{"compound": "BaCrV2O8", "space_group": "P-3m1, trigonal", "system": "at the lattice parameters of BaMoV2O8", "method": "MS2", "density of states N(E) averaged over approximately EF ± 0.4 eV [states/eV per atom]": 0.235, "spin polarization around the Fermi energy [%]": 98.29, "maximum local spin moment [μB]": 1.932}